crystal & case & method & remark & result \\
\hline
La-doped monoclinic HfO2 (P21/c) with La on 12.5% of cation sites and charge-compensating vacancies on 3.12% of O sites & clamped to the polar phase's (001) plane at 0% biaxial strain, in its own lowest orientation, one quasi-random Hf28La4O62 cell & GGA-PBEsol & not checked against measurements & computed energy gap (counting any defect levels) 3.71 eV \\
tetragonal (P42/nmc) ZrO2 with Al on 6.25% of the cation sites and compensating vacancies on 1.56% of the O sites & clamped to the polar phase's (111) plane at +1% biaxial strain, in its own lowest orientation, one quasi-random Zr30Al2O63 cell & HSE06 on r2SCAN+rVV10 geometries & not checked against measurements & computed energy gap (counting any defect levels) 5.48 eV \\
perovskite SrTiO3 with 4 La for Sr and 4 Sc for Ti in 8 formula units & one quasi-random cell, stress-free, space group P1 & GGA-PBEsol & not checked against measurements & computed energy gap 2.55 eV \\
polar orthorhombic (Pca21) ZrO2 with Y on 6.25% of the cation sites and Ta on 6.25% of the cation sites & (001) film at +2% biaxial strain, one quasi-random Zr28Y2Ta2O64 cell, uniform polarization reversal with oxygen crossing the cation planes, through Pbcm & HSE06 on r2SCAN+rVV10 geometries & - & computed energy gap (at the transition state) 4.96 eV \\
Ce-doped monoclinic Hf0.5Zr0.5O2 (P21/c) with 12.5% of cation sites substituted & clamped to the polar phase's (001) plane at 0% biaxial strain, in its own lowest orientation, one quasi-random Hf14Zr14Ce4O64 cell & HSE06 on r2SCAN+rVV10 geometries & not checked against measurements & computed energy gap (counting any defect levels) 4.06 eV \\
strontium-doped HfO2 in the polar Pca2_1 phase, Sr on 3.12% of cation sites with compensating V_O on 1.56% of O sites & (111) film at +1% biaxial strain, one quasi-random Hf31SrO63 cell & HSE06 on r2SCAN+rVV10 geometries & not checked against measurements & computed energy gap (counting any defect levels) 5.29 eV \\
charge-compensated Al/Ce co-doped polar orthorhombic Hf0.5Zr0.5O2 (Pca2_1) with Al on 6.25% and Ce on 3.12% of cation sites and vacancies on 1.56% of O sites & stress-free, one quasi-random Zr15Hf14Al2CeO63 cell, lowest unconstrained path found for polarization reversal in 32 formula units & HSE06 on r2SCAN+rVV10 geometries & - & computed energy gap (at the transition state) 3.74 eV \\
polar orthorhombic (Pca21) ZrO2 with Ca on 3.12% of the cation sites and compensating vacancies on 1.56% of the O sites & (111) film at +2% biaxial strain, one quasi-random Zr31CaO63 cell, uniform polarization reversal through the tetragonal structure & HSE06 on r2SCAN+rVV10 geometries & - & computed energy gap (at the transition state) 5.36 eV \\
parallel bilayer of GaS on H-MoTe2 in AbA CaaC stacking & sites lettered from the bottom, anions in capitals, strained to a common lattice & HSE06 on r2SCAN+rVV10 geometries & not checked against measurements & computed energy gap 1.45 eV \\
magnesium-doped HfO2 in the polar Pca2_1 phase, Mg on 3.12% of cation sites with compensating V_O on 1.56% of O sites & (001) film at -1% biaxial strain, one quasi-random Hf31MgO63 cell & HSE06 on r2SCAN+rVV10 geometries & not checked against measurements & computed energy gap (counting any defect levels) 5.38 eV \\
ML GaTe (GaSe prototype) atop polar ML α-In2Se3 & 1×1 on 1×1 cells, the polar layer strained to fit, the polar layer's dipole towards GaSe-type GaTe, which lies on its fourfold side & r2SCAN+rVV10 & not checked against measurements & computed energy gap 1.26 eV \\
yttrium-doped HfO2 in the polar Pca2_1 phase, Y on 12.5% of cation sites with compensating V_O on 3.12% of O sites & stress-free, one quasi-random Hf28Y4O62 cell, uniform polarization reversal with the polar and spacer layers swapping roles & HSE06 on r2SCAN+rVV10 geometries & - & computed energy gap (at the transition state) 5.56 eV \\
charge-compensated Gd/Sc co-doped polar orthorhombic HfO2 (Pca2_1) with Gd on 6.25% and Sc on 6.25% of cation sites and vacancies on 3.12% of O sites & stress-free, one quasi-random Hf28Gd2Sc2O62 cell & HSE06 on r2SCAN+rVV10 geometries & not checked against measurements; 4f levels left out & computed energy gap (counting any defect levels) 5.14 eV \\
Sc-doped wurtzite AlN with Sc on 33.3% of cation sites, filling adjacent (0001) planes one after another & stress-free, Al32Sc16N48 cell & HSE & this method missed its lab check & computed energy gap (counting any defect levels) 4.44 eV \\
tetragonal (P42/nmc) phase of Hf0.5Zr0.5O2 doped with Mg on 3.12% of cation sites, with 1.56% of the O sites vacant for charge compensation & stress-free, one quasi-random Zr16Hf15MgO63 cell & HSE & not checked against measurements & computed energy gap (counting any defect levels) 5.79 eV \\
wurtzite Zn0.67Mg0.33O with Ge on 2.08% of the cation sites and compensating vacancies on 2.08% of the cation sites & stress-free, one quasi-random Zn30Mg16GeO48 cell, lowest unconstrained path found for polarization reversal in 48 formula units & HSE06 on r2SCAN+rVV10 geometries & - & computed energy gap (at the transition state) 3.13 eV \\
Gd-doped monoclinic Hf0.5Zr0.5O2 (P21/c) with Gd on 6.25% of cation sites and charge-compensating vacancies on 1.56% of O sites & clamped to the polar phase's (001) plane at +3% biaxial strain, in its own lowest orientation, one quasi-random Hf15Zr15Gd2O63 cell & r2SCAN+rVV10 & not checked against measurements; 4f levels left out & computed energy gap (counting any defect levels) 4.20 eV \\
barium-doped Hf0.5Zr0.5O2 in the polar Pca2_1 phase, Ba on 6.25% of cation sites with compensating V_O on 3.12% of O sites & stress-free, one quasi-random Hf15Zr15Ba2O62 cell & HSE & not checked against measurements & computed energy gap (counting any defect levels) 5.36 eV \\
Ce-substituted Pbca ZrO2 (antipolar orthorhombic), Ce/(all cations) = 6.25% & clamped to the polar phase's (111) plane at -1% biaxial strain, in its own lowest orientation, one quasi-random Zr30Ce2O64 cell & HSE06 on r2SCAN+rVV10 geometries & not checked against measurements & computed energy gap (counting any defect levels) 4.19 eV \\
Cr-doped monoclinic ZrO2 (P21/c) with Cr on 6.25% of cation sites and charge-compensating vacancies on 1.56% of O sites & stress-free, one quasi-random Zr30Cr2O63 cell & HSE06 on r2SCAN+rVV10 geometries & not checked against measurements & computed energy gap (counting any defect levels) 4.04 eV \\
wurtzite Ga0.75Sc0.25N containing 8.33 at.% aluminum relative to total cations & stress-free, one quasi-random Ga32Sc12Al4N48 cell & r²SCAN & the same calculation in HSE06 missed its lab check & computed energy gap (counting any defect levels) 2.99 eV \\
12.5% Ce-substituted polar orthorhombic ZrO2 (space group Pca21), clustered dopant configuration & stress-free, Zr28Ce4O64 cell, uniform polarization reversal with oxygen crossing the cation planes, through Pbcm & HSE06 on r2SCAN+rVV10 geometries & - & computed energy gap (at the transition state) 3.88 eV \\
ZrO2 in the monoclinic P21/c phase with cation-site fractions of 3.12% Al and 3.12% Sc and a compensating O-site vacancy fraction of 1.56% & stress-free, one quasi-random Zr30AlScO63 cell & HSE06 on r2SCAN+rVV10 geometries & not checked against measurements & computed energy gap (counting any defect levels) 5.20 eV \\
anatase TiO2 with 1 B for Ti and 1 Ta for Ti in 8 formula units & lowest arrangement found, stress-free, space group P1 & HSE06 on r2SCAN+rVV10 geometries & not checked against measurements & computed energy gap 3.81 eV \\